Relaxed structures from a DFT study of these cases:
- C on O's site with added H near the interface of amorphous SiO2 on amorphous InGaZnO4 (model 2)
- C on O's site near the interface of amorphous SiO2 on amorphous InGaZnO4 (model 2)

They can include metastable forms and reference structures, such as a clean host or a free molecule. Learned potentials proposed many of the starting structures, and made any amorphous part.

A periodic cell (CGa20HIn20O149Si35Zn20, charge +5), relaxed in r2SCAN:
246
Lattice="11 0 0 0 11 0 0 0 26.7144" pbc="T T T"
Zn 8.887 1.206 0.151
O 3.441 8.963 0.181
Zn 10.855 3.849 0.4
O 7.022 3.979 0.372
Zn 5.735 0.159 0.572
O 6.866 9.637 0.612
O 9.656 10.566 0.764
O 6.867 7.061 0.909
Zn 2.677 7.374 1.12
Ga 2.651 10.46 1.137
O 9.747 7.941 1.522
Zn 2.2 2.655 1.656
O 4.07 6.158 1.675
O 9.233 5.056 1.803
O 4.396 10.896 1.825
H 8.984 3.25 1.892
O 0.915 4.169 1.937
O 1.283 9.341 1.89
O 8.674 2.316 2.032
Zn 0.058 0.014 2.094
In 8.394 9.416 2.091
O 1.809 0.861 2.232
Zn 10.794 6.495 2.197
In 6.458 3.274 2.312
In 5.663 7.014 2.625
O 1.607 6.899 2.816
O 3.07 3.296 3.235
In 2.992 5.357 3.278
O 6.474 8.881 3.315
O 9.444 10.843 3.359
Ga 4.875 10.163 3.522
Ga 8.731 5.262 3.592
O 6.89 5.398 3.597
Ga 1.696 8.627 3.616
Ga 9.318 1.715 3.723
O 3.585 8.795 3.709
In 0.371 3.916 3.934
Zn 4.62 2.409 3.965
O 6.71 0.331 4.205
O 0.121 1.876 4.191
O 10.332 5.997 4.203
Zn 1.931 0.919 4.254
O 9.209 3.6 4.364
O 4.536 6.369 4.422
O 4.005 0.574 4.456
O 0.959 10.075 4.676
C 7.048 0.951 5.243
O 1.751 4.854 5.217
Zn 9.978 10.391 5.16
Ga 5.846 5.246 5.299
Zn 6.952 8.69 5.271
O 8.278 1.406 5.36
O 4.677 3.747 5.478
O 1.804 7.825 5.485
Ga 3.766 7.829 5.451
O 5.109 9.2 5.886
O 8.689 9.163 5.895
O 2.424 1.894 6.103
O 6.645 6.838 6.147
O 6.253 1.194 6.231
Ga 2.944 3.729 6.161
In 0.37 6.357 6.217
O 7.145 4.303 6.37
In 4.271 0.162 6.516
In 9.18 3.496 6.509
Ga 1.153 9.485 6.496
O 10.867 0.181 6.85
O 9.561 5.527 6.96
O 3.982 6.819 7.012
Ga 1.003 1.615 7.287
Ga 7.765 5.92 7.344
O 2.701 9.953 7.278
O 0.053 3.196 7.368
Zn 6.433 2.82 7.465
O 10.98 8.349 7.453
Zn 5.573 7.806 7.557
Ga 9.124 8.773 7.653
O 2.984 4.165 7.921
Zn 9.338 0.725 8.039
O 8.316 2.381 8.111
O 1.155 6.083 8.239
Ga 3.076 6.045 8.407
O 8.157 7.439 8.428
O 4.486 0.676 8.523
O 8.664 10.117 8.785
O 1.75 1.466 8.945
Zn 3.467 2.522 8.872
Zn 0.358 4.429 8.949
O 7.338 5.154 9.036
O 5.491 8.863 9.042
O 5.537 3.06 9.083
In 3.586 9.765 9.216
Ga 0.752 7.829 9.3
O 2.659 7.752 9.544
O 4.37 5.862 9.758
O 10.045 1.413 9.923
Ga 8.688 2.744 9.949
Ga 8.795 6.136 9.869
Ga 5.776 4.672 9.967
O 0.622 9.606 10.025
O 9.612 4.37 10.2
O 10.338 7.138 10.204
Ga 0.793 1.87 10.448
Zn 9.874 10.389 10.352
In 5.348 1.334 10.505
In 6.954 8.8 10.496
O 1.104 3.727 10.74
O 3.71 2.58 10.819
O 7.448 2.102 11.135
O 3.542 10.601 11.093
Ga 3.801 7.039 11.186
O 7.919 6.994 11.238
O 6.123 10.602 11.315
O 8.673 9.616 11.643
Ga 2.79 3.857 11.668
O 5.972 4.679 11.773
In 1.634 10.059 11.789
O 5.403 7.862 11.885
O 0.866 1.033 12.046
Zn 10.642 4.558 12.015
O 3.076 5.616 12.205
O 2.796 8.219 12.294
In 9.679 7.845 12.367
In 7.52 0.261 12.654
Zn 6.996 3.325 12.733
O 10.9 6.243 12.782
In 6.747 6.308 12.876
In 4.4 9.601 12.853
Zn 1.546 7.007 13.232
O 0.358 8.993 13.288
O 2.556 3.358 13.401
O 6.103 1.839 13.491
O 8.165 4.684 13.5
O 10.389 3.408 13.63
O 9.05 0.708 13.822
O 2.459 10.453 13.806
In 0.959 2 13.901
O 8.212 7.483 13.891
O 5.732 10.472 14.152
In 3.463 4.97 14.319
O 5.273 6.147 14.404
Si 1.155 9.795 14.506
Si 9.217 4.051 14.604
Si 5.606 0.981 14.803
O 0.183 0.013 14.982
O 2.201 6.448 15.081
Si 9.538 10.958 15.149
O 4.129 1.402 15.298
O 8.931 9.484 15.279
O 8.311 2.971 15.393
Si 8.192 8.064 15.413
O 4.049 8.185 15.587
O 1.635 2.382 15.732
Si 5.303 7.157 15.723
O 9.851 4.996 15.762
O 6.618 8.052 15.812
O 1.454 8.849 15.754
O 6.624 1.13 16.049
Si 2.551 7.713 16.074
Si 3.138 2.304 16.206
O 3.862 3.872 16.161
O 9.212 0.76 16.495
Si 8.012 1.835 16.505
O 8.958 7.252 16.549
O 5.054 6.129 16.939
Si 9.363 5.793 17.105
Si 4.592 4.667 17.45
O 2.573 7.484 17.646
O 3.108 1.874 17.743
O 8.092 5.069 17.792
O 5.835 3.792 17.91
O 7.993 2.426 17.992
O 10.474 6.005 18.247
O 0.693 0.706 18.465
Si 7.352 3.814 18.489
O 3.502 4.811 18.602
Si 1.958 1.693 18.867
Si 2.488 7.891 19.216
O 1.322 3.106 19.329
O 9.771 9.723 19.304
O 2.922 9.416 19.506
Si 10.777 10.986 19.609
O 0.998 7.558 19.706
Si 10.793 6.495 19.765
O 2.807 1.013 20.077
O 7.382 3.853 20.099
Si 3.714 5.4 20.109
O 3.476 6.98 20.086
O 9.853 1.078 20.404
O 5.246 5.264 20.506
O 9.607 7.356 20.488
O 0.166 5.147 20.609
Si 9.2 8.921 20.634
Si 2.457 10.524 20.598
Si 1.243 3.935 20.713
O 0.86 10.431 20.696
O 7.603 8.985 20.998
O 2.691 4.594 21.061
Si 6.391 4.432 21.235
Si 9.299 0.533 21.828
O 0.932 2.842 21.882
O 9.704 9.912 21.899
O 7.677 0.49 21.957
O 5.628 3.248 22.044
O 3.045 10.339 22.082
O 7.169 5.435 22.206
Si 7.149 9.959 22.234
O 5.557 9.843 22.354
O 9.927 1.47 22.998
Si 4.305 10.577 23.026
Si 0.332 2.237 23.228
O 4.683 1.116 23.307
O 9.489 4.921 23.279
O 8.749 7.324 23.308
Si 5.093 2.652 23.41
Si 8.127 5.821 23.417
O 7.721 9.636 23.755
O 3.758 3.378 24.074
O 0.862 6.028 24.138
O 1.196 1.207 24.177
O 0.314 3.467 24.299
Si 10.671 4.936 24.335
Si 8.832 8.592 24.291
O 6.296 2.885 24.509
O 3.957 9.967 24.507
O 10.28 9.097 24.748
O 7.408 5.571 24.828
O 3.106 7.4 24.759
Si 1.943 6.399 25.271
Si 3.97 8.625 25.376
O 5.51 8.138 25.535
Si 3.328 3.561 25.605
Si 1.085 1.324 25.781
O 8.205 8.031 25.755
O 2.637 5.004 25.855
O 10.143 5.098 25.894
Si 6.23 2.952 26.097
O 2.258 2.453 26.298
O 1.453 10.885 26.433
O 10.719 1.96 26.495
O 4.645 3.177 26.532
Si 6.781 8.244 26.482
O 1.21 7.132 26.552
O 6.865 1.51 26.655
In 8.252 5.706 26.67
In 10.909 8.928 26.661

A periodic cell (CGa20HIn20O149Si35Zn20, charge +5), relaxed in r2SCAN:
246
Lattice="11 0 0 0 11 0 0 0 26.7144" pbc="T T T"
Zn 8.816 1.127 0.116
O 7.07 3.969 0.188
O 3.351 8.977 0.162
Zn 5.64 0.162 0.449
O 6.791 9.658 0.604
O 9.613 10.498 0.723
Zn 10.173 3.576 0.791
O 6.83 7.111 0.904
Ga 2.551 10.494 1.101
Zn 2.66 7.416 1.16
O 9.77 7.88 1.467
Zn 1.996 2.755 1.572
O 4.045 6.224 1.73
O 4.303 10.909 1.731
O 9.084 5.168 1.82
Zn 10.884 6.295 1.814
O 8.792 2.265 1.858
O 0.661 4.2 1.931
O 1.243 9.356 1.891
In 8.403 9.343 2.032
Zn 10.983 0.009 2.052
In 6.86 3.155 2.119
O 1.729 0.912 2.237
In 5.706 6.962 2.648
O 1.53 6.887 2.82
O 3.005 3.358 3.093
O 6.449 8.962 3.317
Ga 4.82 10.018 3.283
O 9.406 10.804 3.35
In 2.977 5.429 3.353
Zn 4.764 2.802 3.513
Ga 9.199 1.707 3.591
Ga 8.727 5.265 3.621
Ga 1.593 8.604 3.619
O 6.921 5.554 3.713
O 3.476 8.899 3.792
In 0.302 3.94 3.965
Zn 1.685 0.955 4.221
O 10.987 1.917 4.193
O 7.23 1.143 4.328
O 4.739 0.592 4.373
H 5.707 0.853 4.368
O 8.992 3.515 4.358
O 10.319 5.852 4.37
O 4.537 6.465 4.458
O 0.927 10.077 4.668
O 4.706 3.79 5.241
O 1.795 4.806 5.198
Zn 9.958 10.439 5.181
Ga 5.871 5.293 5.33
Zn 6.968 8.67 5.306
O 1.775 7.812 5.485
Ga 3.736 7.885 5.511
C 7.46 1.163 5.584
O 8.714 1.233 5.921
O 2.504 1.762 5.939
O 8.722 9.122 5.89
O 5.161 9.175 5.946
Ga 3.028 3.639 6.023
O 6.673 6.845 6.221
In 0.382 6.327 6.26
In 4.411 0.127 6.507
O 6.532 1.155 6.461
In 9.225 3.508 6.508
O 7.122 4.304 6.453
Ga 1.156 9.504 6.514
O 0.001 0.115 6.894
O 3.991 6.828 7.032
O 9.592 5.489 7.136
Ga 1.086 1.591 7.245
O 2.795 9.891 7.186
O 0.144 3.179 7.293
Ga 7.773 5.908 7.419
O 0.016 8.313 7.481
Zn 5.583 7.8 7.598
Zn 6.546 2.872 7.671
Ga 9.159 8.769 7.662
O 3.159 4.089 7.775
Zn 9.345 0.775 8.002
O 8.412 2.506 8.229
O 1.216 6.013 8.248
Ga 3.113 5.947 8.366
O 4.511 0.672 8.497
O 8.187 7.457 8.479
O 8.724 10.149 8.754
O 1.823 1.471 8.902
Zn 3.537 2.518 8.852
Zn 0.294 4.416 8.935
O 7.312 5.197 9.116
O 5.501 8.865 9.075
O 5.575 3.011 9.239
In 3.584 9.762 9.187
Ga 0.799 7.82 9.314
O 2.697 7.75 9.54
O 4.33 5.781 9.776
O 10.131 1.415 9.923
Ga 8.829 6.152 9.904
O 0.694 9.616 10.008
Ga 8.771 2.73 10.055
Ga 5.787 4.665 10.054
O 9.637 4.395 10.248
O 10.389 7.137 10.224
Zn 9.935 10.398 10.314
Ga 0.887 1.878 10.426
In 6.987 8.794 10.504
In 5.268 1.285 10.617
O 1.12 3.745 10.717
O 3.631 2.548 10.822
O 3.59 10.619 11.072
O 7.532 2.093 11.23
Ga 3.796 7.049 11.157
O 7.956 7.004 11.277
O 6.157 10.585 11.354
O 8.724 9.632 11.611
Ga 2.79 3.893 11.661
In 1.671 10.076 11.793
O 5.946 4.673 11.857
O 5.415 7.838 11.866
O 0.923 1.051 12.034
Zn 10.68 4.585 12.029
O 3.069 5.647 12.208
O 2.817 8.242 12.283
In 9.703 7.87 12.394
In 7.588 0.288 12.632
Zn 7.01 3.32 12.79
O 10.913 6.263 12.818
In 6.766 6.32 12.903
In 4.438 9.579 12.853
Zn 1.573 7.021 13.228
O 0.383 9.019 13.286
O 2.575 3.382 13.394
O 6.084 1.809 13.475
O 8.18 4.7 13.52
O 10.405 3.414 13.624
O 9.091 0.696 13.838
O 2.49 10.461 13.805
In 0.982 2.013 13.889
O 8.217 7.519 13.907
O 5.724 10.445 14.18
In 3.493 4.983 14.315
O 5.292 6.172 14.428
Si 1.185 9.809 14.509
Si 9.235 4.05 14.607
Si 5.604 0.959 14.803
O 0.218 0.024 15
O 2.226 6.459 15.069
Si 9.575 10.957 15.172
O 4.139 1.407 15.315
O 8.973 9.482 15.32
O 8.318 2.959 15.37
Si 8.21 8.074 15.439
O 4.065 8.196 15.623
O 1.642 2.396 15.722
O 9.867 4.973 15.781
Si 5.321 7.17 15.755
O 1.474 8.855 15.752
O 6.639 8.061 15.852
O 6.641 1.117 16.032
Si 2.562 7.713 16.077
Si 3.141 2.315 16.208
O 3.863 3.883 16.158
O 9.234 0.77 16.506
Si 8.021 1.831 16.494
O 8.978 7.237 16.555
O 5.063 6.134 16.962
Si 9.365 5.776 17.114
Si 4.586 4.671 17.455
O 2.548 7.456 17.643
O 3.092 1.894 17.748
O 8.077 5.064 17.787
O 5.821 3.78 17.903
O 7.99 2.426 17.977
O 10.469 5.974 18.262
O 0.666 0.724 18.444
Si 7.338 3.805 18.479
O 3.488 4.811 18.6
Si 1.931 1.707 18.862
Si 2.459 7.885 19.207
O 1.298 3.118 19.333
O 9.736 9.726 19.265
O 2.884 9.417 19.467
Si 10.741 10.992 19.573
O 0.972 7.558 19.706
Si 10.772 6.49 19.773
O 2.773 1.01 20.069
O 7.355 3.832 20.088
Si 3.697 5.407 20.106
O 3.449 6.986 20.087
O 9.81 1.08 20.366
O 5.237 5.287 20.486
O 9.574 7.359 20.465
O 0.144 5.153 20.636
Si 9.163 8.924 20.596
Si 2.414 10.515 20.567
Si 1.224 3.94 20.723
O 0.817 10.428 20.66
O 7.564 8.983 20.955
O 2.677 4.597 21.06
Si 6.353 4.412 21.212
Si 9.252 0.535 21.788
O 7.628 0.486 21.913
O 0.912 2.84 21.883
O 9.661 9.914 21.86
O 5.532 3.231 21.973
O 2.998 10.294 22.047
O 7.149 5.378 22.201
Si 7.108 9.954 22.194
O 5.517 9.825 22.333
O 9.879 1.467 22.959
Si 4.251 10.547 22.992
Si 0.291 2.215 23.21
O 4.611 1.091 23.263
Si 5.01 2.632 23.344
O 8.709 7.305 23.279
O 9.387 4.864 23.431
Si 8.059 5.815 23.43
O 7.691 9.634 23.711
O 3.682 3.35 24.031
O 1.147 1.163 24.145
O 0.271 3.406 24.316
O 0.721 5.974 24.28
Si 8.791 8.58 24.252
O 6.242 2.864 24.41
Si 10.573 4.833 24.489
O 3.892 9.94 24.474
O 10.25 9.054 24.71
O 7.264 5.678 24.813
O 2.971 7.392 24.797
Si 1.864 6.339 25.342
Si 3.875 8.611 25.364
O 5.419 8.133 25.536
Si 3.281 3.528 25.573
Si 1.008 1.328 25.746
O 8.135 8.075 25.729
O 2.633 4.979 25.869
Si 6.19 2.955 25.994
O 10.044 4.932 26.045
O 2.212 2.421 26.27
O 1.38 10.878 26.406
O 10.637 1.887 26.464
O 4.623 3.17 26.462
Si 6.706 8.272 26.456
O 6.792 1.512 26.602
In 8.191 5.77 26.619
In 10.883 8.917 26.621
O 1.143 7.049 26.66

A periodic cell (CGa20HIn20O149Si35Zn20, charge +5), relaxed in r2SCAN:
246
Lattice="11 0 0 0 11 0 0 0 26.7144" pbc="T T T"
O 6.816 1.563 0.023
Zn 8.808 1.21 0.212
O 3.4 9.015 0.156
O 7.003 4.037 0.389
Zn 5.694 0.191 0.609
O 6.826 9.677 0.558
Zn 10.224 3.612 0.842
O 9.611 10.572 0.756
O 6.872 7.136 0.9
Ga 2.62 10.495 1.141
Zn 2.664 7.503 1.196
O 9.819 7.975 1.38
Zn 2.103 2.708 1.543
Zn 10.971 6.39 1.634
O 4.027 6.245 1.701
O 9.267 5.323 1.837
O 4.354 10.895 1.847
O 0.768 4.135 1.905
O 1.34 9.323 1.929
O 8.773 2.392 2.004
In 8.388 9.34 2.017
Zn 0.043 10.938 2.072
O 1.751 0.901 2.223
In 6.746 3.22 2.357
In 5.695 6.989 2.619
O 1.487 6.834 2.873
O 2.935 3.323 3.222
In 2.995 5.415 3.31
O 6.472 8.883 3.294
O 9.429 10.731 3.354
Ga 4.856 10.141 3.531
Ga 9.319 1.62 3.56
O 6.963 5.425 3.591
Ga 8.841 5.493 3.609
Ga 1.649 8.563 3.652
O 3.551 8.786 3.737
Zn 4.628 2.478 3.814
In 0.619 3.643 3.908
O 6.746 0.331 4.203
Zn 1.972 0.828 4.23
O 0.032 1.718 4.271
O 4.034 0.61 4.432
O 9.581 3.991 4.411
O 4.568 6.392 4.43
O 9.861 6.799 4.546
O 0.987 10.045 4.696
H 9.376 7.572 4.907
C 7.061 1.061 5.168
O 8.234 1.681 5.16
O 1.707 4.877 5.226
Zn 6.971 8.742 5.25
Zn 10.039 10.433 5.159
Ga 5.908 5.258 5.257
O 4.678 3.791 5.37
O 1.823 7.802 5.528
Ga 3.793 7.853 5.462
O 5.143 9.244 5.846
O 8.764 9.106 5.854
O 2.413 1.937 6.043
Ga 2.983 3.759 6.134
O 6.696 6.862 6.134
O 6.315 1.261 6.2
O 7.197 4.329 6.344
In 0.39 6.364 6.298
In 4.333 0.201 6.49
In 9.254 3.528 6.45
Ga 1.19 9.48 6.52
O 10.907 0.176 6.862
O 4.023 6.869 7.028
O 9.626 5.514 7.125
Ga 1.044 1.624 7.276
Ga 7.8 5.927 7.344
O 2.75 9.985 7.253
O 0.089 3.192 7.387
Zn 6.504 2.855 7.465
O 0.009 8.356 7.484
Zn 5.641 7.816 7.555
Ga 9.151 8.788 7.658
O 3.066 4.191 7.885
Zn 9.399 0.761 8.045
O 8.376 2.412 8.077
O 1.206 6.086 8.288
Ga 3.119 6.062 8.407
O 8.158 7.47 8.427
O 4.524 0.706 8.498
O 8.691 10.152 8.755
O 1.795 1.473 8.934
Zn 3.502 2.548 8.853
Zn 0.327 4.449 8.952
O 7.35 5.176 9.033
O 5.526 8.898 9.021
O 5.581 3.076 9.07
In 3.621 9.794 9.197
Ga 0.783 7.843 9.329
O 2.692 7.788 9.552
O 4.393 5.879 9.764
O 10.072 1.429 9.92
Ga 8.71 2.76 9.934
Ga 8.81 6.151 9.864
Ga 5.795 4.685 9.969
O 0.633 9.623 10.029
O 9.62 4.386 10.215
O 10.349 7.158 10.205
Zn 9.884 10.404 10.347
Ga 0.826 1.885 10.431
In 5.376 1.357 10.495
In 6.963 8.805 10.497
O 1.12 3.74 10.732
O 3.745 2.618 10.799
O 7.47 2.115 11.121
O 3.558 10.624 11.077
O 7.932 7.003 11.238
Ga 3.812 7.062 11.185
O 6.135 10.618 11.306
O 8.683 9.626 11.631
Ga 2.806 3.879 11.657
O 5.988 4.69 11.774
In 1.653 10.077 11.784
O 5.418 7.88 11.878
O 0.889 1.051 12.032
Zn 10.658 4.569 12.019
O 3.086 5.637 12.199
O 2.812 8.24 12.299
In 9.691 7.857 12.367
In 7.531 0.269 12.65
Zn 7.016 3.336 12.726
O 10.916 6.258 12.779
In 4.415 9.624 12.84
In 6.759 6.319 12.879
Zn 1.557 7.029 13.236
O 0.373 9.009 13.283
O 2.575 3.373 13.387
O 6.119 1.849 13.481
O 8.177 4.694 13.503
O 10.399 3.414 13.625
O 9.061 0.703 13.818
O 2.471 10.474 13.8
In 0.975 2.012 13.887
O 8.223 7.495 13.891
O 5.741 10.485 14.145
In 3.473 4.987 14.312
O 5.28 6.17 14.404
Si 1.17 9.811 14.502
Si 9.228 4.055 14.603
Si 5.615 0.996 14.794
O 0.197 0.028 14.978
O 2.211 6.463 15.079
Si 9.553 10.96 15.148
O 4.139 1.421 15.287
O 8.959 9.48 15.286
O 8.322 2.971 15.386
Si 8.203 8.069 15.417
O 4.055 8.2 15.607
O 1.644 2.409 15.715
Si 5.311 7.173 15.729
O 1.466 8.864 15.749
O 9.861 4.995 15.764
O 6.628 8.068 15.811
O 6.631 1.136 16.041
Si 2.555 7.724 16.081
Si 3.146 2.326 16.193
O 3.875 3.89 16.151
O 9.219 0.761 16.491
Si 8.02 1.837 16.5
O 8.954 7.243 16.553
O 5.063 6.142 16.943
Si 9.378 5.79 17.11
Si 4.603 4.676 17.447
O 3.105 1.899 17.73
O 2.555 7.485 17.651
O 8.12 5.061 17.82
O 5.85 3.802 17.895
O 7.999 2.421 17.987
O 10.506 6.01 18.232
O 0.685 0.72 18.423
Si 7.359 3.806 18.494
O 3.511 4.802 18.6
Si 1.944 1.708 18.843
Si 2.493 7.88 19.228
O 9.767 9.724 19.239
O 1.3 3.111 19.324
O 2.916 9.408 19.515
Si 10.761 10.994 19.557
O 1.017 7.526 19.745
Si 10.79 6.485 19.762
O 2.795 1.019 20.044
O 7.364 3.818 20.104
Si 3.706 5.387 20.112
O 3.507 6.973 20.072
O 9.824 1.08 20.344
O 9.59 7.361 20.439
O 5.225 5.215 20.542
O 0.118 5.129 20.614
Si 9.177 8.925 20.564
Si 2.433 10.538 20.576
Si 1.212 3.928 20.717
O 0.835 10.443 20.652
O 7.573 8.988 20.902
O 2.653 4.607 21.053
Si 6.381 4.383 21.253
Si 9.261 0.534 21.765
O 9.667 9.912 21.833
O 7.637 0.486 21.877
O 0.917 2.826 21.884
O 5.633 3.194 22.07
Si 7.103 9.955 22.138
O 3.002 10.393 22.07
O 7.172 5.38 22.215
O 5.509 9.848 22.258
O 9.88 1.464 22.941
Si 4.283 10.565 22.997
Si 0.293 2.201 23.214
O 8.732 7.288 23.271
O 4.709 1.076 23.37
Si 5.094 2.623 23.446
O 9.416 4.849 23.433
Si 8.089 5.8 23.446
O 7.666 9.61 23.654
O 3.739 3.342 24.078
O 1.116 1.137 24.17
Si 8.786 8.588 24.211
O 0.296 3.396 24.32
O 0.728 5.972 24.316
O 3.912 9.897 24.441
Si 10.59 4.817 24.503
O 6.276 2.899 24.559
O 10.239 9.113 24.644
O 7.313 5.646 24.842
O 2.985 7.373 24.84
Si 1.875 6.326 25.378
Si 3.905 8.601 25.365
O 5.441 8.101 25.531
Si 3.293 3.515 25.605
O 8.154 8.087 25.693
Si 0.992 1.314 25.771
O 2.62 4.954 25.898
Si 6.191 2.996 26.148
O 10.05 4.908 26.056
O 2.236 2.378 26.265
Si 6.735 8.284 26.434
O 1.363 10.858 26.444
O 10.643 1.913 26.502
In 10.865 9.023 26.55
O 4.6 3.179 26.558
In 8.209 5.764 26.659
O 1.153 7.06 26.687

A periodic cell (CGa20HIn20O149Si35Zn20, charge +7), relaxed in r2SCAN:
246
Lattice="11 0 0 0 11 0 0 0 26.7144" pbc="T T T"
In 0.03 9.035 0.004
O 10.964 2.065 0.117
O 3.529 8.984 0.123
O 7.249 3.942 0.213
Zn 5.737 0.07 0.38
Zn 8.736 1.315 0.41
O 6.849 9.553 0.556
Zn 10.976 3.969 0.819
O 6.928 6.988 0.952
O 9.704 10.732 0.955
Zn 2.679 7.4 1.061
Ga 2.768 10.432 1.145
O 9.796 7.984 1.439
Zn 2.915 2.554 1.542
O 4.039 6.157 1.626
Zn 0.244 0.678 1.734
O 4.527 10.837 1.816
O 9.525 5.061 1.871
O 1.452 9.319 1.881
In 8.405 9.365 1.958
O 8.234 2.163 2.141
In 6.505 3.318 2.057
O 2.157 0.932 2.317
O 1.479 3.835 2.26
Zn 10.68 6.657 2.441
O 4.492 3.116 2.538
In 5.668 6.889 2.623
O 1.553 6.824 2.761
In 2.913 5.241 3.128
O 6.94 4.915 3.427
O 6.474 8.843 3.351
Ga 4.862 9.92 3.404
O 10.811 1.362 3.579
Ga 8.845 5.079 3.628
Ga 1.764 8.495 3.562
Ga 8.997 1.674 3.694
O 3.655 8.56 3.691
O 8.719 10.63 3.683
Zn 4.546 2.03 4.136
In 0.605 3.218 4.118
Zn 2.015 0.521 4.232
O 6.521 1.507 4.229
H 7.925 10.418 4.194
O 4.543 6.103 4.326
O 10.032 6.316 4.328
O 9.491 3.511 4.47
O 4.068 0.208 4.592
O 0.969 9.887 4.682
O 1.733 4.758 5.027
Ga 5.859 4.916 5.16
O 4.512 3.564 5.323
Zn 7.101 8.354 5.34
Zn 10.036 10.249 5.251
C 6.994 1.391 5.402
Ga 3.903 7.542 5.433
O 8.289 1.464 5.529
O 1.949 7.611 5.451
O 1.941 2.05 5.623
O 6.845 6.455 5.625
O 5.241 8.885 5.975
O 8.72 9.081 6.011
Ga 2.865 3.729 6.126
In 0.2 6.295 6.146
O 6.284 1.181 6.438
Ga 1.373 9.178 6.403
O 6.986 4.04 6.481
In 9.111 3.449 6.629
In 4.555 10.771 6.637
O 10.658 0.351 6.746
O 4.167 6.622 7.042
O 9.419 5.484 7.056
Ga 0.885 1.609 7.23
Ga 7.584 5.841 7.23
O 0.066 3.269 7.315
O 0.045 8.325 7.316
O 2.72 9.915 7.285
Zn 5.56 7.787 7.764
Ga 9.077 8.531 7.812
Zn 6.421 2.682 7.885
O 3.031 4.064 7.878
Zn 9.182 0.59 8.002
O 7.49 7.545 8.035
O 1.152 6.03 8.144
O 8.323 2.33 8.264
Ga 3.063 5.987 8.384
O 4.46 0.64 8.472
O 1.781 1.404 8.796
Zn 3.567 2.403 8.805
Zn 0.287 4.448 8.909
O 8.617 9.992 8.851
O 7.211 5.177 9.02
Ga 0.679 7.788 9.197
O 9.851 7.36 9.285
O 5.229 8.847 9.251
In 3.422 9.884 9.319
O 5.486 2.937 9.485
O 2.579 7.707 9.509
O 4.266 5.798 9.812
O 10.216 1.377 9.855
Ga 8.639 6.084 9.863
Ga 8.884 2.687 10.04
Ga 5.721 4.676 10.051
O 0.612 9.479 10.119
O 9.582 4.456 10.151
Zn 9.916 10.406 10.299
Ga 0.994 1.877 10.412
In 6.872 8.959 10.507
O 0.997 3.779 10.691
O 3.256 2.499 10.788
Ga 3.746 7.119 11.141
In 4.926 1.353 11.157
O 7.906 7.1 11.212
O 6.291 10.857 11.154
O 3.529 10.639 11.26
O 7.853 2.264 11.424
Ga 2.645 3.992 11.63
O 8.699 9.702 11.655
O 5.917 4.733 11.846
In 1.575 10.07 11.897
O 0.855 1.059 12.05
Zn 10.559 4.646 11.957
O 5.34 7.918 11.974
O 10.916 6.515 12.108
O 2.989 5.709 12.205
O 2.717 8.255 12.29
In 7.671 0.418 12.521
In 9.552 8.002 12.511
Zn 7.047 3.415 12.762
In 6.686 6.386 12.87
O 5.794 1.958 13.22
Zn 1.44 7.009 13.158
In 4.237 9.398 13.242
O 2.512 3.424 13.358
O 0.286 8.988 13.403
O 8.161 4.808 13.511
O 10.444 3.638 13.611
O 9.045 0.851 13.865
In 0.892 2.088 13.875
O 2.372 10.422 13.928
O 8.156 7.477 13.963
O 5.628 10.604 14.091
In 3.411 5.012 14.312
O 5.226 6.172 14.416
Si 5.459 1.13 14.647
Si 9.246 4.219 14.601
Si 1.044 9.817 14.631
O 2.091 6.502 15.015
O 0.097 0.053 15.071
Si 9.45 0.03 15.179
O 4.005 1.528 15.217
O 8.819 9.557 15.172
O 8.459 3.077 15.397
Si 8.105 8.148 15.458
O 3.955 8.219 15.46
O 1.531 2.481 15.713
O 9.849 5.242 15.701
Si 5.233 7.193 15.716
O 6.547 1.438 15.789
O 6.517 8.134 15.801
O 1.347 8.864 15.869
Si 2.464 7.725 16.064
Si 3.034 2.389 16.197
O 3.748 3.963 16.186
Si 7.944 1.958 16.442
O 9.018 0.759 16.526
O 8.892 7.417 16.63
O 4.944 6.215 16.945
Si 9.318 5.924 17.101
Si 4.503 4.744 17.475
O 8.015 5.149 17.648
O 2.622 7.482 17.62
O 3.045 1.909 17.714
O 7.882 2.513 17.934
O 5.77 3.891 17.889
O 10.403 6.023 18.27
Si 7.299 3.926 18.425
O 0.678 0.743 18.504
O 3.477 4.867 18.678
Si 1.956 1.714 18.901
Si 2.486 7.913 19.197
O 9.797 9.737 19.348
O 1.354 3.123 19.403
O 2.909 9.443 19.463
O 0.984 7.579 19.63
Si 10.789 0.007 19.658
Si 10.797 6.505 19.778
O 7.413 4.029 20.021
O 2.846 1.016 20.07
O 3.447 7.034 20.123
Si 3.725 5.463 20.184
O 9.865 1.082 20.476
O 9.637 7.36 20.536
O 0.202 5.173 20.626
O 5.267 5.391 20.579
Si 2.484 10.53 20.595
Si 9.24 8.925 20.675
O 0.889 10.459 20.73
Si 1.279 3.965 20.777
O 7.644 8.98 21.025
O 2.723 4.631 21.137
Si 6.444 4.52 21.213
Si 9.342 0.52 21.903
O 5.692 3.258 21.911
O 0.962 2.888 21.968
O 9.745 9.895 21.956
O 7.724 0.471 22.062
O 3.085 10.317 22.076
O 7.267 5.42 22.251
O 5.597 9.845 22.337
Si 7.19 9.932 22.271
Si 4.356 10.6 22.991
O 9.991 1.447 23.07
O 4.691 1.156 23.218
Si 0.388 2.217 23.293
Si 5.154 2.678 23.28
O 9.532 4.809 23.446
O 8.917 7.266 23.389
Si 8.22 5.788 23.476
O 7.723 9.534 23.788
O 3.851 3.458 23.956
O 0.875 6.003 24.116
O 1.245 1.187 24.267
O 6.394 2.884 24.349
Si 8.894 8.566 24.338
O 0.402 3.397 24.434
Si 10.757 4.871 24.457
O 4.102 10.023 24.516
O 3.111 7.493 24.628
O 7.469 5.59 24.885
O 10.279 9.188 24.854
Si 1.979 6.477 25.182
Si 4.034 8.632 25.31
Si 3.452 3.696 25.482
O 5.527 8.011 25.511
O 2.717 5.103 25.769
O 8.254 7.968 25.796
Si 1.216 1.476 25.851
Si 6.335 3.024 25.924
O 10.339 5.053 26.047
O 2.499 2.511 26.253
O 4.804 3.428 26.386
O 1.273 7.228 26.462
Si 6.793 8.126 26.459
O 1.517 0.019 26.562
O 6.766 1.541 26.579
In 8.45 5.721 26.678
